Task: estimate the vdW-DF-C09 result for the (1 0 0) facet of intermetallic BaMgIn3 (I-4m2, No. 119) (4.8 Å thick film) (remark: doubtful: it includes the strain energy of another functional's geometry).
Answer: surface energy γ 0.88 J m⁻²

Task: estimate the PET-OMat-S (machine-learned potential) result for the (100) surface of La5Se4S (I4/mmm) (4.2 Å film).
Answer: surface energy γ 0.85 J m⁻²

Task: estimate the hybrid DFT (HSE06) result for the (1 0 1) facet of intermetallic RhCu4Zn5 (P4/mmm, No. 123) (8.7 Å thick film) (remark: doubtful: it includes the strain energy of another functional's geometry).
Answer: surface energy γ 1.57 J m⁻²

Q: What does DFT (PBEsol) give for the (11-20) facet of diindium selenide (In2Se) (P-3m1, No. 164) (8.1 Å thick film)?
A: The surface energy γ is 0.33 J m⁻².

Q: What does DFT (PBEsol) give for the (11-20) surface of Ti3Pt2NiGe3 (P3m1) (6.2 Å film)?
A: The surface energy γ is 2.20 J m⁻².

Task: estimate the SevenNet-0 (machine-learned potential) result for the (11-20) facet of calcium zinc germanide CaZnGe (P63/mmc, No. 194) (6.4 Å thick film).
Answer: surface energy γ 0.85 J m⁻²

Q: What does MACE-MPA-0 (machine-learned potential) give for the (010) surface of CsRb4F5 (C2/m) (4.0 Å film)?
A: The surface energy γ is 0.32 J m⁻².

Q: What does DFT-LDA give for the (100) surface of CoCuAl (P21/m) (11.5 Å film) (remark: doubtful: it includes the strain energy of another functional's geometry)?
A: The surface energy γ is 2.26 J m⁻².

Q: What does PET-MAD-S 1.6+D3(BJ) (machine-learned potential) give for the (1 0 0) facet of SrAgTeF (P4/nmm, No. 129) (8.6 Å thick film)?
A: The surface energy γ is 0.77 J m⁻².

Q: What does DFT (PBEsol) give for the (11-20) facet of hafnium zirconium niobium nitride HfZr2NbN4 (R-3m, No. 166) (4.8 Å thick film)?
A: The surface energy γ is 2.88 J m⁻².

Task: estimate the r2SCAN+SOC result for the (1 1 0) facet of intermetallic La2ScZn (P4mm, No. 99) (5.0 Å thick film) (remark: doubtful: it includes the strain energy of another functional's geometry).
Answer: surface energy γ 0.85 J m⁻²

Task: estimate the DFT (r2SCAN) result for the (1 0 0) facet of Ga2BAs2Sb (Imm2, No. 44) (7.8 Å thick film).
Answer: surface energy γ 0.73 J m⁻²

Q: What does optPBE-vdW give for the (10-11) facet of titanium selenide Ti2Se3 (R-3c, No. 167) (7.8 Å thick film) (remark: doubtful: it includes the strain energy of another functional's geometry)?
A: The surface energy γ is 0.97 J m⁻².

Q: What does hybrid DFT (HSE06) give for the (10-10) surface of Y2Pt3Cu (P63/mmc) (9.4 Å film) (remark: doubtful: it includes the strain energy of another functional's geometry)?
A: The surface energy γ is 1.66 J m⁻².

Task: estimate the PET-MAD-S 1.6 (machine-learned potential) result for the (010) surface of Cd4ZnS3Se2 (Cm) (8.2 Å film).
Answer: surface energy γ 0.39 J m⁻²

Q: What does PET-OMat-S (machine-learned potential) give for the (100) surface of BaRhB (P4/nmm) (9.7 Å film)?
A: The surface energy γ is 0.72 J m⁻².

Q: What does mBEEF give for the (11-20) facet of calcium scandium selenide CaScSe2 (R-3m, No. 166) (7.9 Å thick film) (remark: doubtful: it includes the strain energy of another functional's geometry)?
A: The surface energy γ is 0.82 J m⁻².

Q: What does PET-MAD-S 1.6 (machine-learned potential) give for the (1 0 0) facet of Ag2SnS2Se (Cmc21, No. 36) (6.1 Å thick film)?
A: The surface energy γ is 0.19 J m⁻².

Q: What does hybrid DFT (HSE06) give for the (1 0 1) facet of titanium tungsten germanide Ti4WGe3 (I4/mcm, No. 140) (6.8 Å thick film) (remark: doubtful: it includes the strain energy of another functional's geometry)?
A: The surface energy γ is 2.09 J m⁻².

Task: estimate the hybrid DFT (HSE06) result for the (1 0 0) facet of intermetallic SrAu2Al2 (I4/mmm, No. 139) (8.6 Å thick film) (remark: doubtful: it includes the strain energy of another functional's geometry).
Answer: surface energy γ 1.03 J m⁻²

Q: What does DFT (r2SCAN) give for the (1 1 1) facet of hafnium cobalt boride Hf2Co6B (Fm-3m, No. 225) (8.6 Å thick film)?
A: The surface energy γ is 2.57 J m⁻².

Q: What does DFT-LDA give for the (010) surface of LaCO (C2/m) (4.0 Å film) (remark: doubtful: it includes the strain energy of another functional's geometry)?
A: The surface energy γ is 0.93 J m⁻².

Task: estimate the DFT (PBEsol) result for the (10-10) facet of hafnium rhodium germanide HfRh3Ge2 (P63/mmc, No. 194) (7.3 Å thick film).
Answer: surface energy γ 2.08 J m⁻²

Q: What does vdW-DF-C09 give for the (1 1 0) facet of intermetallic Sc5Pt4Ga (P4/mmm, No. 123) (7.0 Å thick film) (remark: doubtful: it includes the strain energy of another functional's geometry)?
A: The surface energy γ is 1.66 J m⁻².

Task: estimate the hybrid DFT (HSE06) result for the (0 1 0) facet of NaSr3Sb2H (Immm, No. 71) (12.2 Å thick film) (remark: doubtful: it includes the strain energy of another functional's geometry).
Answer: surface energy γ 0.67 J m⁻²

Task: estimate the rMS-RPBEl result for the (0 1 0) facet of silver indium hafnium sulfide AgInHfS3 (Cmcm, No. 63) (7.5 Å thick film) (remark: doubtful: it includes the strain energy of another functional's geometry).
Answer: surface energy γ 0.21 J m⁻²

Task: estimate the DFT (r2SCAN) result for the (0 1 0) facet of CsNa2H2F (Immm, No. 71) (11.5 Å thick film).
Answer: surface energy γ 0.25 J m⁻²

Task: estimate the WC result for the (0 0 1) facet of Rb4OBr2 (I4/mmm, No. 139) (8.5 Å thick film) (remark: doubtful: it includes the strain energy of another functional's geometry).
Answer: surface energy γ 0.08 J m⁻²

Q: What does DFT (r2SCAN) give for the (100) surface of SrHg2In2 (I4/mmm) (6.9 Å film)?
A: The surface energy γ is 0.67 J m⁻².

Task: estimate the hybrid DFT (HSE06) result for the (1 0 1) facet of intermetallic TaW4Mo5 (P4/mmm, No. 123) (12.4 Å thick film) (remark: doubtful: it includes the strain energy of another functional's geometry).
Answer: surface energy γ 4.00 J m⁻²

Q: What does r2SCAN+SOC give for the (11-20) surface of Sc4PtAu2Zn (R-3m) (9.4 Å film) (remark: doubtful: it includes the strain energy of another functional's geometry)?
A: The surface energy γ is 1.26 J m⁻².

Task: estimate the DFT-LDA result for the (1 1 1) facet of calcium rhodium boride Ca2Rh6B (Fm-3m, No. 225) (9.3 Å thick film) (remark: doubtful: it includes the strain energy of another functional's geometry).
Answer: surface energy γ 1.83 J m⁻²